Computed values

At the HSEsol level, a neutral yttrium interstitial (Yᵢ) in YPd₅Te (space group P4/mmm, No. 123) (28-atom simulation cell) shows a DOS near E_F (about ±0.4 eV) of 0.256 states/eV per atom.
According to MACE-MPA-0 (machine-learned potential), Zr₂V₂Cu₃AgGa₈ (space group Fmm2, No. 42) has a formation energy of -0.2 eV per atom.
According to v2-sregTM, an atomically thin sheet of ZrMoTe₄ (space group Cm, No. 8) (2-layer-thick film) has a calculated bandgap energy of 0.0 eV.
According to r2SCAN, Nb₂WSiGe (space group Pmc2₁, No. 26) has a transverse sound velocity v_t of the polycrystalline aggregate of 3.462 km s⁻¹ and a θ_D from the mean sound velocity of 457.6 K.
At the LDA level, an antimony-for-tellurium substitution (Sb(Te)) (site 5 of 7) in Pb₅Sn₃SeTe₇ (space group R3m, No. 160) (doped with 14.3% antimony) shows a calculated E_gap (HOMO-LUMO) of 0.000 eV.
According to r2SCAN, MgScHf(100) surface (space group P4/nmm, No. 129) (film 6.3 angstroms in thickness) has an average nearest-neighbor distance ⟨d_NN⟩ of 3.002 Å, a slab thickness d between the centres of the outermost atoms of 4.768 Å and a closest atom–atom distance of 2.924 Å.
According to HSE06, MnGa₂O₄(010) surface (space group C2/m, No. 12) (film 4.5 angstroms in thickness) (remark: not the ground state) has a maximum local spin moment of 4.445 μ_B.
At the WC level, Ca₂PdAu (space group P2₁/m, No. 11) shows a calculated bandgap energy of 0.0 eV.
At the PBEsol level, Cd₂HgSSe₂ (space group P3m1, No. 156) shows a lowest Γ-point phonon frequency excluding acoustic modes (imaginary reported as negative) of 24.27 cm^-1.
According to PBEsol, AgCuAl₂S₄ (space group I4̄2m, No. 121) (remark: without LO-TO splitting) has a highest Γ-point phonon frequency of 445 cm^-1.
According to r2SCAN, ScTiNi(101̄0) surface (space group P6̄2m, No. 189) (film 14.5 angstroms in thickness) has a work function Φ of 3.5 eV.
At the PET-OMAD-S (machine-learned potential) level, Ti₅In₄Al (space group P4/mmm, No. 123) shows a formation energy of -0.2 eV per atom.
According to r2SCAN, Mg₅In₄Al (space group P4/mmm, No. 123) has a volume of 22 Å^3/atom.
According to LDA, CrAl₄(001) surface (space group I4/m, No. 87) (film 10.3 angstroms in thickness) (remark: doubtful) has a work function Φ of 4.4 eV.
According to PBEsol, Ti₂N₂S(010) surface (space group Cmc2₁, No. 36) (film 11.8 angstroms in thickness) has a surface energy per unit area of 1.2 J/m².
At the PBEsol level, a (111)-cut slab of CmPd₃ (ca. 7 Å thick) (remark: not the ground state) shows a DOS near E_F (about ±0.2 eV) of 0.409 states/eV per atom, a degree of spin polarisation around E_F of 7.95 % and a maximum local spin moment of 6.646 μ_B.
At the PBEsol level, P substituting for S in AgSO4 (space group P-1) (1 in 6) shows a DOS near E_F (about ±0.4 eV) of 0.300 states/eV per atom.
According to optB88-vdW, a tantalum-for-niobium substitution (Ta(Nb)) in CuAu-type NbIr (1 in every 16 substituted) has a DOS near E_F (about ±0.4 eV) of 0.838 states/eV per atom.
At the mBEEF level, an arsenic-for-aluminum substitution (As(Al)) in NiAs-type AlP (space group P6₃/mmc, No. 194) (1 in every 18 substituted) shows a DOS near E_F (about ±0.4 eV) of 0.139 states/eV per atom.
At the PBEsol level, SnSi8C (space group Cm) shows a θ_D from the mean sound velocity of 530.2 K.
At the PET-OMat-S (machine-learned potential) level, an aluminum-for-silicon substitution (Al(Si)) in TiSiC₂ (space group P3m1, No. 156) (1 in every 9 substituted) shows a ΔE_sub of 0.6 eV.
According to TASK, a cobalt-for-calcium substitution (Co(Ca)) in cubic CaSiO₃ perovskite (space group Pm3̄m, No. 221) (doped with 25% cobalt) (remark: doubtful: the cell's symmetry or starting geometry may have kept it from a lower structure) has a calculated largest E_g near the Fermi energy of 3.832 eV and a calculated E_gap (HOMO-LUMO) of 1.690 eV.
According to HISS, Ag₈Al(001) surface (space group I4/mmm, No. 139) (film 6.1 angstroms in thickness) has a calculated bandgap energy of 0.0 eV.
At the HSE06 level, MgYAu₂(101̄0) surface (space group P6₃/mmc, No. 194) (film 8.0 angstroms in thickness) (remark: doubtful: it includes the strain energy of another functional's geometry) shows a surface energy per unit area of 1.4 J/m².
At the HSE06 level, Cs₂GeSeTe (space group P2₁/m, No. 11) shows a calculated minimum direct band gap of 1.726 eV.
According to PBEsol, Pb2TaRuO6 (space group R-3) has a DOS near E_F (about ±0.4 eV) of 0.346 states/eV per atom, a degree of spin polarisation around E_F of -46.74 % and a maximum local spin moment of 0.637 μ_B.
According to MACE-MPA-0 (machine-learned potential), Sc₄Pd₂AuIn(112̄0) surface (space group R3̄m, No. 166) (film 11.8 angstroms in thickness) has a surface energy per unit area of 0.9 J/m².
According to PET-MAD-S 1.6 (machine-learned potential), Y3AgPd8Bi4 (space group I4/mmm) has a formation energy of -0.5 eV per atom.
At the HISS+SOC level, SnHg₃S₄ (space group P4̄3m, No. 215) shows a calculated bandgap energy of 1.2 eV.
According to PBEsol, the (010) surface of YRh2Bi2 (space group Pmmn) (7.1 Å film) has a work function Φ of 3.9 eV.
At the MACE-MPA-0 (machine-learned potential) level, Pt₃Cu₄ (space group R3, No. 146) shows a volume of 14 Å^3/atom.
At the rMS-RPBEl level, MgLaInSiO₆ (space group I4̄, No. 82) (remark: doubtful) shows a harmonic mean of the directional hole effective masses of 3.163 m₀.